Computed values

formula & space group & functional & enthalpy of formation [eV per atom] \\
\hline
HfSTe & P3m1, #156 & DFT-LDA & -1.25 \\